First-principles data

At the PET-OMAD-S (machine-learned potential) level, Pt<sub>3</sub>Ti<sub>3</sub>Ge<sub>2</sub>C (space group I-4m2, no. 119) shows a G<sub>Hill</sub> of 28.30 GPa, a VRH Young's modulus of 80.42 GPa, a C<sub>11</sub> of 232.1 GPa, a C<sub>12</sub> of 110.0 GPa, a C<sub>13</sub> of 163.3 GPa and a C<sub>33</sub> of 191.5 GPa.

At the AK13 level, Ba<sub>2</sub>AlTaO<sub>6</sub> (barium aluminum tantalate) (space group Fm-3m, no. 225) shows an average high-frequency dielectric constant of 4.215, a directionally averaged long-wavelength refractive index of 2.053 and an optical anisotropy Δn (n<sub>e</sub> − n<sub>o</sub>) of 0.000.

At the r2SCAN meta-GGA level, CsK2Rb2F5 (space group C2/m) shows a shortest bond length from K to its first coordination sphere of 2.651 Å and a distance from potassium to the furthest atom in its first coordination sphere of 2.799 Å.

At the MACE-MPA-0 (machine-learned potential) level, Ta2W2Ag (space group I4/mmm) (remark: doubtful: it relaxed to a cell whose proportions differ from the given one's by over 8%; without LO-TO splitting) shows a top zone-centre optical mode of 157 cm⁻¹.

According to r2SCAN meta-GGA, Ag<sub>2</sub>SrSe<sub>2</sub> (space group P-3m1, no. 164) has an orientationally averaged effective hole mass (harmonic average) of 0.303 m₀.

At the HSE06 hybrid DFT level, CdHgSeTe (space group Pm) (+1.6% uniaxial strain along [001], other dimensions held) shows a theoretical VBM–CBM gap of 0.45 eV.

At the DFT-LDA level, Sc<sub>2</sub>SbSe (space group R-3m, no. 166) shows a density of electronic states g(E) within roughly 0.2 eV on either side of the Fermi level of 0.472 states/eV per atom, a mean magnitude of the group velocity on the Fermi surface of 4.963 10⁵ m/s, a G<sub>Hill</sub> of 50.56 GPa, a VRH Young's modulus of 126.7 GPa, a C<sub>11</sub> of 145.2 GPa and a C<sub>12</sub> of 41.91 GPa.

According to r2SCAN meta-GGA, Ca<sub>3</sub>PCl<sub>3</sub> (space group Cmmm, no. 65) has a heat of formation of -2.32 eV per atom.

According to optB88-vdW, ZnSnS<sub>2</sub> (space group C2, no. 5) has a mean atomic volume of 23.8 Å³ per atom.

According to r2SCAN meta-GGA, HfN (hafnium(III) nitride) (space group P6<sub>3</sub>/mmc, no. 194) has a c-axis resistivity–mean free path product of 6.140 10⁻¹⁶ Ω m².

According to MS-B86bl, Ir<sub>2</sub>CaBP (space group I4mm, no. 107) has a density of electronic states g(E) within roughly 0.2 eV on either side of the Fermi level of 0.245 states/eV per atom.

According to HSE06 hybrid DFT, GaAl<sub>2</sub>Zn<sub>9</sub> (space group P-1, no. 2) has a density of electronic states g(E) within roughly 0.4 eV on either side of the Fermi level of 0.250 states/eV per atom and an alloy formation enthalpy from the C2/m parent compounds Zn<sub>3</sub>Al and Zn<sub>3</sub>Ga of 0.134 meV/atom.